Simulation summary

## monoclinic ordered Sn0.5Ge0.5Te (Pm)
DFT-PBEsol results
theoretical density: 6.364 g/cc
mean distance to the closest neighbouring atom: 2.887 Å
avg. distance from Ge to its 6 NNs: 3.087 Å
avg. distance from Sn to its 6 NNs: 3.081 Å

## orthorhombic PtPdGeSi (Pmn2_1)
DFT-PBEsol results
theoretical density: 10.86 g/cc
mean distance to the closest neighbouring atom: 2.449 Å
cell parameter a: 3.568 Å
cell length b: 5.701 Å
c-axis lattice parameter: 6.049 Å
avg. distance from Pd to its 10 NNs: 2.697 Å